Crystal & Case & Functional & Remark & Equilibrium defect charge for any Fermi-level position in the band gap of 4H-SiC [e] \\
\hline
C on Si's site near the interface of SiO2 on 4H-SiC(1-100) & 2.7 Å into the amorphous SiO2 from interface 1, at a site bonded to 4 O & HISS & one site in one model; shallow levels aren't counted & 0.00 \\